Computed values

formula & case & method & remark & result \\
\hline
dimer-reconstructed Si(100)-(2×1) surface with each dimer atom capped by one H & etch step (*Si)Si(OH)3 + HF(g) → *SiH + SiF(OH)3(g) (HF breaking the last Si-Si back bond; once the site has reacted with 2 H2O), in-plane supercell area: 1.18 nm2 & r²SCAN+rVV10 & not checked against measurements & ΔE_ads before reaction (negative if bound) -0.50 eV; E_rxn, isolated reactants to isolated products -1.55 eV; ΔE_rxn (separated reactants → adsorbed products, before desorption) -1.98 eV; energy of the desorbed gaseous product relative to its adsorbed state 0.43 eV \\
amorphous SiO2 with 4.1 OH per nm² & etch step (*O)2Si(OH)2 + HCOOH(g) → (*O)Si(OCHO)(OH)2 + *OH (HCOOH breaking the Si-O back bond; once the site has reacted with 1 H2O), at the Si that starts bonded to O at 1.61, O at 1.63, O at 1.63 and O at 1.63 Å, whose 1.63 Å bond breaks, 1.45 nm² cell & RPBE//r²SCAN+rVV10 & not checked against measurements; one patch of a glass that a learned potential made; one site of one small amorphous model; the surface is metastable, as it has a lower form & ΔE_ads prior to reaction (< 0 when bound) -0.22 eV; product energy relative to the separated reactants 0.40 eV; product energy relative to the separated reactants at the best site found 0.42 eV \\
(0001) surface of β-Si3N4 covered by 6.0 NH2 and 6.0 NH per nm² & reaction N-H* + AlMe2(OiPr) → N-AlMe(OiPr)* + CH4 (first ligand exchange), 1.50 nm² simulation cell & ωB97M-V//r²SCAN+rVV10 with a CCSD(T) cluster correction & not checked against measurements & adsorption energy of the reactant before it reacts (negative values mean binding) -1.84 eV; energy of reaction between isolated reactants and isolated products -1.53 eV; ΔE_rxn from the separated reactants to the adsorbed products, prior to desorption -1.72 eV; energy needed to release the adsorbed product into the gas phase 0.19 eV \\
Cl-covered Ge(001)-2×1 & reaction P(SiH3)3(g) + Cl* → P(SiH3)2* + SiH3Cl(g) (exchange with a surface group; the two bonds swap partners) at a surface Ge atom, 2.56 nm² cell & HSE06-D3(BJ)//r²SCAN+rVV10 & not checked against measurements & adsorption energy of the reactant before it reacts (negative values mean binding) -0.52 eV; energy of reaction between isolated reactants and isolated products -0.55 eV; ΔE_rxn from the separated reactants to the adsorbed products, prior to desorption -0.71 eV; energy needed to release the adsorbed product into the gas phase 0.16 eV \\
clean Si(001)-2×1 capped by two atomic layers of Ge & reaction SiH2Cl2(g) → SiH2Cl* + Cl* (dissociative adsorption; the two halves go to facing atoms of two dimer rows) at whichever two nearby dimer atoms give the lowest path (bare Ge and bare Ge), 2.36 nm² simulation cell & r²SCAN+rVV10 & not checked against measurements & adsorption energy of the reactant before it reacts (negative values mean binding) -0.46 eV; reaction energy from separated reactants to product -1.12 eV \\
bare hexagonal La2O3(0001) & reaction SiMe3(NMe2) → SiMe3* + NMe2* (dissociative adsorption), 1.20 nm² simulation cell & RPBE//r²SCAN+rVV10 & not checked against measurements & adsorption energy of the reactant before it reacts (negative values mean binding) 0.39 eV; reaction energy from separated reactants to product 0.62 eV; energy of the product at the best site found, relative to the separated reactants 0.63 eV \\
4H-polytype SiC, (000-1) surface with bilayer steps, remaining dangling bonds terminated by H & reaction H2O(g) → OH* + H* (dissociative adsorption; OH goes to the Si atom and H to the C atom) at an atom of a step's edge and a top atom bonded to it (bare Si and bare C), 2.62 nm² simulation cell & RPBE//r²SCAN+rVV10 & not checked against measurements & adsorption energy of the reactant before it reacts (negative values mean binding) -0.31 eV; reaction energy from separated reactants to product -3.10 eV \\